DFT results

Rh2Co3 [I4/mmm] by MACE-MPA-0 (machine-learned potential) (remark: without LO-TO splitting) -> highest zone-center phonon frequency 228 cm⁻¹